Computed values

Crystal, Space group, Case, Method, Remark, ΔE_sub [eV]
VW₂Ge₃Si₃, "Cm, no. 8", "arsenic-for-silicon substitution (next to 2 Ge, 3 Si, 2 V and 3 W), 1 of 9 replaced", SevenNet-0 (machine-learned potential), -, 0.69
alpha-trigermanium tetranitride, -, "oxygen-for-nitrogen substitution (site 4 of 4), 1 of 16 replaced", PBE+D3, doubtful: it includes the strain energy of another functional's geometry, -0.92
ordered Sn₀.₃₇₅Si₀.₁₂₅Ge₀.₅, "P4̄3m, no. 215", "antimony-for-tin substitution, 1 of 12 replaced", r2SCAN meta-GGA, -, 0.76
Cd₃Hg₃STe₅, "Cm, no. 8", "bismuth-for-mercury substitution (site 1 of 3), 1 of 9 replaced", DFT-LDA, doubtful: it includes the strain energy of another functional's geometry, 0.81
Sc2In2GaN5, Cm, "S substituting for N (site 4 of 5), 1 in 15", DFT (PBE), doubtful: it includes the strain energy of another functional's geometry, 1.30
ordered Ge₀.₈₇₅Si₀.₁₂₅, "Pmn2₁, no. 31", "antimony-for-silicon substitution, 1 of 4 replaced", AM05, doubtful: it includes the strain energy of another functional's geometry, 0.54
WNbS2Se2, P3m1, "P substituting for Se (next to 3 Nb), 1 in 8", PET-OMAD-S (machine-learned potential), doubtful: it includes the strain energy of another functional's geometry, 1.40
K₃SbTe₄, "I4̄3m, no. 217", "phosphorus-for-tellurium substitution, 1 of 16 replaced", DFT-LDA, doubtful: it includes the strain energy of another functional's geometry, 1.91
Pb₆SeTe₅, "P1̄, no. 2", "arsenic-for-tellurium substitution (site 2 of 3), 1 of 10 replaced", DFT (PBEsol), doubtful: it includes the strain energy of another functional's geometry, 1.14
rutile-type ruthenia, -, "fluorine-for-oxygen substitution, 1 of 16 replaced", DFT (PBEsol), -, -0.34
Sc₂BiSbSe₄Te₂, "P1, no. 1", "sulfur-for-tellurium substitution (next to 2 Bi and 1 Sb), 1 of 6 replaced", PBE+D3(BJ), -, -0.43
Sc2AlN3, P-3m1, "O substituting for N (next to 3 Al and 3 Sc), 1 in 12", DFT (PBEsol), -, -2.74
NaZrAl₄ intermetallic, "Pm, no. 6", "indium-for-aluminum substitution (site 1 of 4), 1 of 16 replaced", DFT (PBEsol), -, 0.05
K₂WCl₆ (dipotassium hexachlorotungstate), "Fm3̄m, no. 225", "thallium-for-potassium substitution, 1 of 8 replaced", PET-MAD-S 1.6 (machine-learned potential), -, 2.07
TaWS₂Se₂, "P3m1, no. 156", "phosphorus-for-sulfur substitution (next to 3 W), 1 of 8 replaced", rev-vdW-DF2, -, 1.74
Ti₂VPt intermetallic, "Fm3̄m, no. 225", "zinc-for-platinum substitution, 1 of 8 replaced", PET-OMat-S (machine-learned potential), -, 1.98